DFT results

Task: estimate the TM result for beta-lutetium pyrosilicate (4.5 GPa).
Answer: hole mass (harmonic mean over directions) 2.581 m_e

Q: What does WC give for SrTe3 in P-421m, no. 113?
A: The hole mass (harmonic mean over directions) is 0.681 m_e.

Task: estimate the GGA-PBEsol result for AgAlIBr3 in P1 (remark: doubtful).
Answer: hole mass (harmonic mean over directions) 1.384 m_e

Task: estimate the SCAN+rVV10 result for potassium hexafluoropalladate(IV) (K2PdF6) in Fm-3m, no. 225.
Answer: hole mass (harmonic mean over directions) 4.491 m_e

Q: What does r²SCAN give for LaVSe4 in I41/a, no. 88?
A: The hole mass (harmonic mean over directions) is 1.268 m_e, the shear modulus (Hill average) is 13.94 GPa, the Young's modulus (Hill average) is 38.58 GPa, the elastic constant C11 is 78.44 GPa and the elastic constant C12 is 46.48 GPa.

Task: estimate the GGA-PBEsol result for Be2SnGeAs4 in I-4, no. 82.
Answer: hole mass (harmonic mean over directions) 0.159 m_e

Task: estimate the revTPSS result for tetragonal CsAuBr3 perovskite in I4/mmm, no. 139.
Answer: hole mass (harmonic mean over directions) 0.184 m_e

Q: What does LMBJ give for SiGe in I-4?
A: The hole mass (harmonic mean over directions) is 0.191 m_e.

Task: estimate the SCAN+rVV10 result for LaSn2TaO6 in Fm-3m, no. 225.
Answer: hole mass (harmonic mean over directions) 0.465 m_e and median energy of the optical transitions 4.707 eV

Task: estimate the GGA-PBEsol result for MgPdO3 in P63/mmc, no. 194.
Answer: hole mass (harmonic mean over directions) 2.112 m_e

Q: What does r²SCAN give for La2Hf2SiO9 in C2/m, no. 12 (remark: doubtful)?
A: The hole mass (harmonic mean over directions) is 2.486 m_e.

Task: estimate the AM05 result for KAuCdS2 in P2/c, no. 13.
Answer: hole mass (harmonic mean over directions) 0.939 m_e

Task: estimate the rVV10 result for C10H16N2O2 in P-1, no. 2 (1 GPa) (remark: doubtful).
Answer: hole mass (harmonic mean over directions) 4.679 m_e

Q: What does r²SCAN give for Ge3SeTe2 in P3m1, no. 156?
A: The hole mass (harmonic mean over directions) is 0.215 m_e.

Q: What does GGA-PBEsol give for AgAl3P2Se2 in P-4m2, no. 115 (remark: doubtful)?
A: The hole mass (harmonic mean over directions) is 0.468 m_e.

Q: What does GGA-PBEsol give for Sr3NiN2O in P4/mmm (+0.75% biaxial strain in the (001) plane) (remark: doubtful: the gap is so narrow that the bands may be inverted)?
A: The hole mass (harmonic mean over directions) is 0.826 m_e.

Q: What does GGA-PBEsol give for Sr2HfPtO6 in C2/m (at 10 GPa) (remark: doubtful)?
A: The hole mass (harmonic mean over directions) is 3.291 m_e.

Task: estimate the r²SCAN result for brookite (titanium dioxide) (under biaxial strain of +0.75% in the (001) plane).
Answer: hole mass (harmonic mean over directions) 1.533 m_e, energy relative to the unstrained cell 1.087 meV/atom and mean in-plane stress, positive in tension 2.443 GPa
Measurements on unstrained TiO2 (anatase, I41/amd) find a hole mass of 0.8 m_e.

Task: estimate the r²SCAN result for Y2CuAgSe4 in Pm, no. 6 (under biaxial strain of +1.2% in the (001) plane).
Answer: hole mass (harmonic mean over directions) 0.544 m_e, energy relative to the unstrained cell 2.167 meV/atom and mean in-plane stress, positive in tension 1.223 GPa

Q: What does rev-vdW-DF2 give for HfS3 in P21/m (-3% uniaxial strain along [100])?
A: The hole mass (harmonic mean over directions) is 0.701 m_e, the energy relative to the unstrained cell is 7.509 meV/atom and the uniaxial stress, positive in tension is -4.023 GPa.

Task: estimate the DFT-LDA result for Ca2B2SiO7 in P-421m, no. 113 (-2% uniaxial deformation along [100]) (remark: doubtful).
Answer: hole mass (harmonic mean over directions) 3.220 m_e

Task: estimate the r2SCAN+D4 result for POCl3 in Pmn21 (remark: doubtful).
Answer: hole mass (harmonic mean over directions) 2.795 m_e

Task: estimate the SCAN result for HgMgSeTe in Pmn21, no. 31.
Answer: hole mass (harmonic mean over directions) 0.368 m_e

Q: What does r²SCAN give for Ga6AlP3As4 in Imm2, no. 44?
A: The hole mass (harmonic mean over directions) is 0.190 m_e.